First-principles data

ωB97X-D3(BJ) gives the pre-reaction complex of the gas-phase ligand exchange IrHF5 + BH3 → IrH2F4 + BH2F (multiplicity = 4) a r(Ir–F) of the scissile bond of 2.03 Å, a Mayer bond index of the Ir-F bond that the reaction cleaves of 0.41, a r(B–H) of the scissile bond of 1.53 Å, a Mayer bond index of the B-H bond that the reaction cleaves of 0.50, an Ir-H bond distance (bond that forms during the reaction) of 2.61 Å and a Mayer bond order (MBO) of the Ir–H bond created during the reaction of 0.00.